Computed values

Compound & Space group & System & Theory & Density of states within about 0.2 eV of the Fermi level [states/eV per atom] \\
\hline
Ge$_{2}$Pb$_{3}$Sn & No. 156 & - & WC & 0.204 \\
Nb2Cd3P4 & P-43m & on the lattice of Nb2Cd3As4 & DFT (LDA) & 0.731 \\